Computed values

At the r2SCAN ΔSCF on HSE06 geometries level, an O atom (bonded to 3 In at 2.17 to 2.42 Å and 1 Hf at 2.21 Å; 5.0 Å from the defect's centre; 1.1 Å into the amorphous In3GaZn2O8 from the interface) at an O vacancy (charge 0; 0.1 Å into the amorphous HfO2 from the interface) in a stack of amorphous HfO$_{2}$ film on amorphous In$_{3}$GaZn$_{2}$O$_{8}$ (remark: atoms' shifts narrowly missed their lab check; one small model of the interface) shows a ΔBE(O 1s) vs. the interior mean of defect-free amorphous In$_{3}$GaZn$_{2}$O$_{8}$ of 0.07 eV.